DFT results

- film of Al2O3 on SiO2-covered Si(001), Al atom (bonded to 4 O at 1.74 to 1.79 Å; 4.3 Å into the amorphous Al2O3 from the SiO2/Al2O3 interface nearest the channel's upper face) in a stack: HSE06 ΔSCF (remark: atoms' shifts narrowly missed their lab check; one small model of the interface; the frozen core made Al's shifts 12% off in test molecules) core-level Al 2p binding-energy shift (relative to the mean line inside the amorphous Al2O3) -0.09 eV